Task: estimate the hybrid DFT (HSE06) result for La on Hf's site next to W on Hf's site in HfZrO4 [Pc] (polar orthorhombic phase, Hf and Zr in alternate (001) planes, charge -1, spin 1, about C1 symmetry, nucleus: O with 1 W at 2.07 Å, 1 Hf at 2.14 Å and 1 Zr at 2.15 Å, 2.07 Å from the atom with the most spin) (remark: the sign means little, as η is near 1).
Answer: ¹⁷O C_Q 2.74 MHz and asymmetry parameter of the electric-field-gradient (EFG) tensor 0.92

Q: What does DFT (r2SCAN) give for oxygen vacancy (V_O) in the vicinity of the SiO2/Si(111) interface (2.4 Å inside amorphous SiO2 from interface 1, site with 2 bonds to Si, E_F set at E_V of Si, exchange with O2 molecules) (remark: one site in one model; its rebonding leaves an atom further out short of a bond; not checked against measurements)?
A: The E_f (q = +2) is 6.62 eV.

Task: estimate the r2SCAN+rVV10 result for a shorted metal-ferroelectric-metal structure of Pca2_1 Hf0.5Zr0.5O2(001) with Ti-terminated TiN(111) as top and bottom electrodes (8 cation planes thick, ordered alloy, rock-salt TiN strained to fit the film, abrupt single-domain model, polarization counted from cubic fluorite, polarized from bottom to top, with one O moved from the film's outermost layer into the electrode at the top interface, one per 79 Å², neutral cell) (remark: not checked against measurements; an electrode reconstructed; the defect may be spread over several sites; the film became distorted at an interface).
Answer: ΔN_e (Bader, defect to bottom electrode's own atoms) 0.04, ΔN_e (Bader, defect to top electrode's own atoms) -0.56, Bader charge, displaced O atom -1.45 e and penetration of the moved O beyond the electrode's first metal layer 1.06 Å

Task: estimate the r2SCAN ΔSCF on r2SCAN+rVV10 geometries result for an O atom (bonded to O, and to As of the surface) of intact adsorbed O3 on clean In0.5Ga0.5As(110) surface (adsorbate coverage of 0.69 per nm²) (remark: not checked against measurements; the alloy is an ordered stand-in; at best metastable, as a reacted form is lower).
Answer: O 1s core-level shift in the initial-state approximation (referenced to O bonded to O in gas-phase O3) -1.25 eV

Q: What does DFT (r2SCAN) give for Se_{O} in distorted-rutile NbO2 [I41/a] (16f position, CN = 3 (Nb), average neighbour distance 2.04 Å) (remark: this charge state isn't settled)?
A: The d_min(Se–Nb), q = +2 is 2.40 Å and the displacement of Se from the lattice site in charge state +2 is 0.13 Å.

Task: estimate the hybrid DFT (HSE06) result for Lu on Hf's site next to Zr on Hf's site in monoclinic HfO2 [P21/c] (charge +1, spin 1, about C1 symmetry, nucleus: O with 3 Hf at 2.04 to 2.17 Å, 2.61 Å from the atom with the most spin).
Answer: smallest-magnitude principal value of the ¹⁷O hyperfine tensor 0.40 MHz, oxygen-17 hyperfine interaction tensor eigenvalue with the middle absolute value 0.72 MHz, ¹⁷O A-tensor eigenvalue of largest magnitude -27.1 MHz and core spin-polarisation contribution to A_iso(¹⁷O) 7.81 MHz

Q: What does binary-encounter-Bethe (BEB) theory on G0W0 levels//ωB97X-D3(BJ) give for gaseous MoCp2Cl (name: chlorobis(cyclopentadienyl)molybdenum) (remark: not checked against measurements)?
A: The total electron-impact ionization cross section at 8 eV is 0.680 Å², the total electron-impact ionization cross section at 10 eV is 1.86 Å², the total electron-impact ionization cross section at 12 eV is 4.32 Å², the total electron-impact ionization cross section at 15 eV is 8.62 Å², the total electron-impact ionization cross section at 20 eV is 16.0 Å² and the total electron-impact ionization cross section at 30 eV is 26.2 Å².

Q: What does ωB97M-V/SMD//B3LYP-D4 with no outer waters give for Pb(C2H7NO)(OH)⁺ (aq) (distorted trigonal pyramidal, singlet, ligand bound by 1 alcohol OH and 1 amine N, protonated at coordinated alcohol O; ligand, in any protonation state: ethanolamine)?
A: The Pb charge in Knizia's intrinsic atomic orbital scheme is 1.28 e, the intrinsic atomic orbital charge on the ethanolamine ligand is 0.36 e, the IAO charge on the hydroxide ligand is -0.65 e and the IAO partial charge of the most positively charged hydrogen atom is 0.424 e.

Task: estimate the HSE06 on r2SCAN geometries result for an O atom (bonded to 1 In, 1 Ga and 1 Zn; 2.95 Å from the defect) at interstitial H (charge -1; as H on metal; nearest metals Zn at 1.7 Å, Zn at 1.7 Å, Ga at 2.6 Å, Ga at 3.0 Å and Zn at 3.6 Å) in a-InGaZnO (In:Ga:Zn = 1:3:2) (remark: such values missed their lab check; a learned potential made the glass; usually not the lowest form at this charge).
Answer: electric quadrupole coupling constant C_Q of the O-17 nucleus 5.72 MHz

Q: What does r2SCAN on HSE06 geometries give for Re_{Ti} in tetragonal SrTiO3 (charge 0, spin 3/2, about C4h symmetry, nucleus: O with 2 Ti at 1.93 to 1.98 Å and 3 Sr at 2.75 to 2.76 Å, 4.38 Å from the atom with the most spin, mean of 24 alike) (remark: some of the distortion may be the host's own; in a test radical the isotropic part was over 25% off the all-electron value)?
A: The ¹⁷O isotropic hyperfine coupling constant is -0.10 MHz and the anisotropic part b of the ¹⁷O hyperfine interaction (A∥ = a_iso + 2b) is -0.20 MHz.

Q: What does r2SCAN+rVV10 give for the etch step (*Si)2(*SiF)SiF → the surface without it + SiF2(g) (SiF2 leaving, with its neighbour's F; biaxially strained by -2%) on Si(100)-(2×1), with one F on each dimer atom (1.14 nm² cell) (remark: this method missed its lab check on barriers; for the first to leave a perfect terrace; the products lie above the transition state; the saddle covers only part of the step)?
A: The activation energy barrier is 2.07 eV and the ΔE_overall (maximum of later-state minus earlier-state energy, incl. desorption) is 4.51 eV.

Q: What does DFT (LDA) give for 2D NbOBr2 (monolayer, NbOI2 prototype) (at +2% strain along the halogen-bridged axis with the other axis held, in a form with no polar shift, on the polar form's lattice) (remark: not checked against measurements; it has no polar well)?
A: The relative energy (polar phase set to zero) is 0.0 meV per 8-atom cell.

Task: estimate the rev-vdW-DF2 result for the band of the Si-N stretch of NH2 bonded to Hf and Si (4 modes per cell) at the reacting site before the step N-H* + N-HfCl3* → (N)2HfCl2* + HCl (earlier: HfCl4 binds at N-H and loses Cl as HCl) on β-Si3N4(0001) with 6.0 NH2 and 6.0 NH per nm² (1.5 nm² cell) (remark: such values missed their lab check in r2SCAN+rVV10).
Answer: harmonic vibrational frequency (intensity-weighted average) 778 1/cm

Q: What does optB88-vdW//rev-vdW-DF2 give for the reaction Si2H6* → 2 SiH3* on Ni-terminated δ-Ni2Si(100) (axes b < a < c) precovered with 2.9 CH2CHCH2 per nm² (1.05 nm² of surface per periodic cell) (remark: not checked against measurements; the layer rearranges into a higher form than its reference, and a lower one may exist; it may split as it lands)?
A: The ΔE_rxn (species adsorbed separately) is -0.60 eV.

Q: What does hybrid DFT (HSE06) give for a Cl_{C}-Ga_{Si} pair in 4H-SiC [P63mc] (lowest formation energy configuration for each q) (remark: not checked against measurements)?
A: The lowest principal elastic dipole moment at charge +2 and E_F = E_v (positive sign: defect expands the lattice) is 13.6 eV, the intermediate principal double-force moment of the defect (elastic dipole, positive = expansive), charge +2, Fermi level at the top of the valence band is 21.0 eV and the P_1 in the +2 charge state for E_F = E_v (elastic dipole principal values ordered P_1 ≥ P_2 ≥ P_3, positive for dilatation of the crystal) is 24.0 eV.

Task: estimate the rev-vdW-DF2 result for the reaction Al(CH3)2Cl* → Al(CH3)2* + Cl* on Al/Ni-terminated NiAl(110) precovered with 3.2 PF3 per nm² (0.94 nm² cell) (remark: this method missed its lab check on clean surfaces' barriers; no saddle was found on the path).
Answer: apparent activation energy along the proposed path, relative to the reactant in the gas phase -0.69 eV and gas-referenced peak energy of the proposed pathway relative to that on the bare surface 0.26 eV

Q: What does rev-vdW-DF2//r2SCAN+rVV10 give for the reaction O(surface) + H2S(g) → S(surface) + H2O(g) on initially bare α-Al2O3(0001), after replacing 10.2 O per nm² by S (1.37 nm² cell) (remark: not checked against measurements; a rebuilt layer, which a real surface needn't reach)?
A: The mean reaction energy between zero coverage and this coverage is 0.72 eV and the mean reaction energy between 7.3 nm⁻² and this coverage is 1.09 eV.

Q: What does r2SCAN+rVV10//rev-vdW-DF2 give for Mo((CH3)3CN)2(N(CH3)2)2 adsorbed on Si-terminated tetragonal MoSi2(112) precovered with 4.8 CH3 per nm² (1.65 nm² of surface per periodic cell) (remark: the same calculation in rev-vdW-DF2 missed its lab check on clean surfaces; it binds differently on the clean surface)?
A: The shift in adsorption energy vs. the clean surface (positive if weaker) is 2.80 eV.

Task: estimate the binary-encounter-Bethe (BEB) theory on G0W0 levels//ωB97X-D3(BJ) result for gaseous NiF(iPr-amd) (name: (N,N'-diisopropylacetamidinato)fluoronickel) (remark: not checked against measurements).
Answer: σ_max (total electron-impact ionization) 29.9 Å² and electron ionization (EI) cross-section peak energy 86 eV

Task: estimate the DFT (PBEsol) result for the band of the Si-O stretch of OH bonded to Hf and Si (mixed with the torsion of OH bonded to Si; 2 modes per cell) at the reacting site before the step Hf-O-H* + ZnEt2 → Hf-O-ZnEt* + C2H6 (earlier: HfCl4 binds at O-H and loses Cl as HCl, then H2O replaces the grafted group's Cl with OH, releasing HCl (three times)) on hydroxylated α-cristobalite SiO2(101) (single silanols, 4.9 OH/nm²) (cell covering 1.6 square nanometres) (remark: not checked against measurements; rough, from few k-points).
Answer: in-plane IR intensity per cell (x + y) 320 km/mol

Task: estimate the LAK on r2SCAN geometries result for AlAs (F-43m) with Mg on 6.25% of the Al sites (1.4×10²¹ cm⁻³) (periodic array of neutral dopants, at the undoped r2SCAN lattice, no spin-orbit coupling) (remark: not checked against measurements).
Answer: impurity scattering potential for holes (rms matrix element times cell volume) at q = 0.78 Å⁻¹ and 0.18 eV from the valence band edge 73 eV Å³

Task: estimate the r2SCAN+rVV10 result for the reaction In(CH3)2* → InCH3* + CH3* (decomposition of an adsorbed fragment; the group's CH3 moves to a surface Al atom that is three or more bonds from its site, and its In atom bonds to a surface N atom that is two bonds from its site) at two bonded surface atoms (Al-H and N-In(CH3)2) on otherwise clean AlN(10-10) (1.23 nm² cell).
Answer: change in the cell's outward dipole with the products adsorbed, from the surface before the step 0.23 e Å

Task: estimate the DFT (PBEsol) result for a Pd_{Pt}-V_{Pt} pair in fcc Pt (ground-state configuration along the migration path) (remark: a rival form or path lies close; this method missed its lab check).
Answer: P_min, lowest principal value of the elastic dipole tensor P_ij (P > 0 for expansion) -13.2 eV, intermediate principal elastic dipole component (sign convention: positive = expansive) -13.2 eV and highest principal component of the elastic dipole tensor, P_max (positive for expansion of the host) -13.1 eV

Q: What does ωB97M-V//ωB97X-D3(BJ) give for the gas-phase dissociation VCl3(NEt2)⁻ → VCl2(NEt2)⁻ + Cl (remark: not checked against measurements)?
A: The dissociation energy D_0 is 4.38 eV.

Q: What does r2SCAN+rVV10 give for Ca/1H-WS2 free-standing monolayer with two adjacent top-face S monovacancies (one Ca atom) (remark: this method missed its lab check; at its deepest site the atom has taken the place of one S, which it pushed off)?
A: The −ΔE_ads at the most stable site, relative to the free atom is 3.98 eV, the adsorption energy at the most stable site relative to bulk Ca, negative if more stable than the bulk is -1.74 eV and the energy at the most stable site relative to an adatom on the pristine sheet is -2.76 eV.

Q: What does DFT (r2SCAN) give for an O atom (bonded to 3 In and 1 Zn; 3.97 Å from the defect) at interstitial H (charge -1; as a hydroxyl; nearest metals In at 2.4 Å, In at 2.5 Å, Zn at 2.6 Å, In at 2.7 Å and In at 2.8 Å) in amorphous In-Zn oxide (In:Zn = 2:1) (remark: such values missed their lab check; a learned potential made the glass; it may ionize in a larger cell; metals trap two of the electrons, and in HSE06 such forms are almost never as stable as charge +1; includes a lasting rearrangement of the glass; the sign means little, as η is near 1)?
A: The electric quadrupole coupling constant C_Q of the O-17 nucleus is 2.65 MHz and the EFG tensor asymmetry is 0.95.

Q: What does r2SCAN-D4/SMD//B3LYP-D4 with no outer waters give for the aqueous conversion of [Co(C7H4O3)(H2O)4] (octahedral, quartet, ligand bound by 1 carboxyl O and 1 phenolic O) to [Co(C7H4O3)(H2O)3] (trigonal bipyramidal, quartet, ligand bound by 1 carboxyl O and 1 phenolic O) (balanced by liquid water; ligand, in any protonation state: salicylate) (remark: not checked against measurements)?
A: The standard Gibbs free energy change at 25 °C is 9.1 kJ mol⁻¹.

Q: What does transition-state theory on ωB97M-V//r2SCAN+rVV10 give for the reaction O-La(iPrCp)2* + H2O → O-La(iPrCp)(OH)* + iPrCpH (co-reactant's ligand exchange; following O-H* + La(iPrCp)3 → O-La(iPrCp)2* + iPrCpH; the grafted La is bonded to one O and two OH of the surface) on hydroxylated hexagonal-phase La2O3 (0001) (OH coverage = 10.0 nm⁻²) (cell cross-section 1.20 nm² parallel to the surface) (remark: r2SCAN+rVV10 missed its lab check on barriers; the barrier may be largely the molecule's release from another site; the products lie above the transition state)?
A: The log10(rate/s⁻¹) per free site from the gas at 1 Torr, 100 °C is 0.0, the log10(rate/s⁻¹) per free site from the gas at 1 Torr, 200 °C is 0.5, the log10(rate/s⁻¹) per free site from the gas at 1 Torr, 300 °C is 0.9, the log10(rate/s⁻¹) per free site from the gas at 1 Torr, 400 °C is 1.1, the log10 of the rate constant in s⁻¹ from the adsorbed state at 100 °C is 1.3 and the log10 of the rate constant in s⁻¹ from the adsorbed state at 200 °C is 3.7.

Task: estimate the rev-vdW-DF2 result for the reaction Ti(C6H6)2* → Ti(cyclo[CCHCHCHCHCH])(C6H6)* + H* on Si-terminated C54-TiSi2(111) precovered with 1.7 C6H6 per nm² (1.82 nm² of surface per periodic cell) (remark: this method missed its lab check on clean surfaces' barriers; the barrier may be too low, as DFT didn't follow the whole path).
Answer: reaction barrier measured from the adsorbed reactant 0.61 eV

Q: What does LAK on r2SCAN geometries give for a Ga atom (bonded to 4 O; 3.06 Å from the defect) at an O vacancy holding one H (charge +1; as H on metal; the missing O was bonded to 2 Ga and 1 Zn; nearest metals Ga at 1.6 Å, Zn at 2.4 Å, Ga at 2.4 Å, Ga at 3.1 Å and Ga at 3.1 Å) in amorphous gallium-zinc oxide (2:1 Ga:Zn) (remark: such values missed their lab check; a learned potential made the glass)?
A: The gallium-71 quadrupolar coupling C_Q is 9.7 MHz.

Task: estimate the DFT (PBEsol) result for H diffusion along the coincidence interface of Rh(111) with Ta-terminated WC-type TaN(0001) (coincidence-site match of 16:13 surface cells, θ = 13.9°, TaN strain 1.5%, 1.5%) (remark: the same calculation in r2SCAN missed its lab check; an idealized interface).
Answer: E_m of interstitial H along [-101] 0.64 eV and E_m of interstitial H along [1-21] 0.64 eV

Task: estimate the LAK on r2SCAN geometries result for a Ga atom (bonded to 5 O; 3.61 Å from the defect) at an O vacancy holding one H (charge -1; as H on metal; the missing O was bonded to 2 In and 2 Ga; nearest metals Ga at 1.9 Å, In at 2.1 Å, In at 2.2 Å, Ga at 2.3 Å and Ga at 3.6 Å) in amorphous indium-gallium oxide (1:1 In:Ga) (remark: such values missed their lab check; a learned potential made the glass; metals trap two of the electrons, and in HSE06 such forms are almost never as stable as charge +1).
Answer: gallium-71 quadrupolar coupling C_Q 18.3 MHz